DFT results

* monoclinic CaV$_2$O$_6$ (space group C2/m, no. 12): PBEsol frequency of the lowest Γ-point optical mode (negative values denote imaginary frequencies) 82.36 cm-1
* orthorhombic Nb$_2$Au$_3$ (space group Immm, no. 71): HSE06 average volume per atom 17.3 Å3/atom